Formula  System  Functional  Remark  Result
SiGe (F-43m) with Al on 0.926% of the Ge sites (2.2×10²⁰ cm⁻³)  ordered alloy, periodic array of neutral dopants, at the undoped r2SCAN lattice, no spin-orbit coupling  LAK on r2SCAN geometries  not checked against measurements  rigid-band E_V − E_F of the undoped host at the same hole density 0.134 eV; rigid-band density of states at the Fermi level of the undoped host at the same hole concentration 2.5e+21 per eV per cm³
2H-WS2 (P63/mmc) with As on 1% of the S sites (3.7×10²⁰ cm⁻³)  bulk layered crystal, periodic array of neutral dopants, at the undoped r2SCAN+rVV10 lattice, no spin-orbit coupling  TASK on r2SCAN+rVV10 geometries  not checked against measurements  rigid-band E_V − E_F of the undoped host at the same hole density 0.280 eV; rigid-band density of states at the Fermi level of the undoped host at the same hole concentration 2e+21 per eV per cm³
Ta-substituted 2H-MoS2 (P63/mmc, 12.5% of the Mo sublattice, 2.3×10²¹ dopants/cm³)  layered bulk, neutral dopants in a periodic supercell, undoped r2SCAN+rVV10 lattice parameters, without SOC  HSE06 on r2SCAN+rVV10 geometries  not checked against measurements  rigid-band E_V − E_F of the undoped host at the same hole density 0.717 eV; rigid-band density of states at the Fermi level of the undoped host at the same hole concentration 9.9e+21 per eV per cm³
InP:C (F-43m, N_C = 6.1×10²⁰ cm⁻³, 3.12% of P sites)  periodically repeated neutral impurity, at the pure host's r2SCAN+rVV10 lattice constants, SOC not included  r²SCAN  not checked against measurements  E_V − E_F 0.169 eV; conduction band minimum relative to the Fermi level 1.141 eV
Ta-substituted 2H-MoTe2 (P63/mmc, 12.5% of the Mo sublattice, 1.6×10²¹ dopants/cm³)  layered bulk, neutral dopants in a periodic supercell, undoped r2SCAN+rVV10 lattice parameters, without SOC  r2SCAN on r2SCAN+rVV10 geometries  not checked against measurements; the sampled k-points may miss some valleys  E_V − E_F (undoped host with the same number of holes in jellium) 0.228 eV
zinc-blende SiC (3C, F-43m) with 3.7% Al substitution on the Si sublattice (1.8×10²¹ dopants/cm³)  periodically repeated neutral dopants, lattice constants fixed at the undoped r2SCAN values, no SOC  LAK on r2SCAN geometries  not checked against measurements  rigid-band E_V − E_F of the undoped host at the same hole density 0.184 eV; rigid-band density of states at the Fermi level of the undoped host at the same hole concentration 1.4e+22 per eV per cm³
Si (Fd-3m) with Al on 1.85% of the Si sites (9.2×10²⁰ cm⁻³)  periodic array of neutral dopants, at the undoped r2SCAN lattice, no spin-orbit coupling  r²SCAN  not checked against measurements  E_V − E_F (undoped host with the same number of holes in jellium) 0.286 eV
Si (Fd-3m) with Ga on 1.56% of the Si sites (7.7×10²⁰ cm⁻³)  periodic array of neutral dopants, at the undoped r2SCAN lattice, no spin-orbit coupling  TASK on r2SCAN geometries  not checked against measurements  rigid-band E_V − E_F of the undoped host at the same hole density 0.290 eV; rigid-band density of states at the Fermi level of the undoped host at the same hole concentration 4.2e+21 per eV per cm³
InAs:Ge (F-43m, N_Ge = 6.6×10²⁰ cm⁻³, 3.7% of As sites)  periodically repeated neutral impurity, at the pure host's r2SCAN+rVV10 lattice constants, SOC not included  LAK on r2SCAN geometries  not checked against measurements  rigid-band E_V − E_F of the undoped host at the same hole density 0.196 eV; rigid-band density of states at the Fermi level of the undoped host at the same hole concentration 5.2e+21 per eV per cm³
F-43m SiGe with [Tl_Ge] = 1.5×10²¹ cm⁻³ (6.25% of Ge sites)  chemically ordered alloy, periodic neutral impurities, r2SCAN lattice of the undoped host, spin-orbit coupling neglected  HSE06 on r2SCAN geometries  not checked against measurements  E_V − E_F 0.400 eV; conduction band minimum relative to the Fermi level 1.272 eV
P-4m2 Si3Ge with 2.5×10²⁰ B atoms/cm³ occupying 0.694% of the Si positions  ordered alloy, periodic array of neutral dopants, site beside 4 Si, at the undoped r2SCAN lattice, site symmetry -42m, no spin-orbit coupling  TASK on r2SCAN geometries  not checked against measurements; another form is close in energy, and other methods may prefer it  E_V − E_F 0.165 eV; conduction band minimum relative to the Fermi level 0.897 eV
F-43m InP with [Cd_In] = 1.2×10²¹ cm⁻³ (6.25% of In sites)  periodically repeated neutral impurity, at the pure host's r2SCAN+rVV10 lattice constants, SOC not included  TASK on r2SCAN geometries  not checked against measurements  E_V − E_F (undoped host with the same number of holes in jellium) 0.283 eV